Calculated properties

Crystal & System & Method & Shortest adsorbate–surface O–Zr distance (O of the adsorbate, Zr of the surface) [Å] & z-position of the precursor Ru relative to the top heavy atom of the undisturbed layer [Å] & Total Bader charge of the adsorbed molecule [e] \\
\hline
hydroxylated m-ZrO2(-111), bridging OH coverage 4.5 nm⁻² & tricarbonyl(trimethylenemethane)ruthenium adsorbed on a full inhibitor layer of butanal (bound by butanal + H* → C4H9O*; 3.0 per nm²), less one molecule per cell,, 1.33 nm² cell & r2SCAN+rVV10 & 2.62 & -0.2 & -0.02 \\